{"formula": "Hf3Co4Si4", "sg": "Immm", "xc": "r2SCAN", "shear elastic modulus [GPa]": 123, "modulus of elasticity [GPa]": 304}
{"formula": "HgBeS2", "sg": "I-42d, #122", "xc": "r2SCAN", "shear elastic modulus [GPa]": 35, "modulus of elasticity [GPa]": 91}
{"formula": "wurtzite GaN", "sg": "P63mc", "xc": "r2SCAN+rVV10", "shear elastic modulus [GPa]": 114, "modulus of elasticity [GPa]": 287, "expt.": "shear modulus = 118 GPa, Young's modulus = 294 GPa"}
{"formula": "BaMg3TiN4", "sg": "P-1, #2", "xc": "r2SCAN", "shear elastic modulus [GPa]": 68, "modulus of elasticity [GPa]": 169}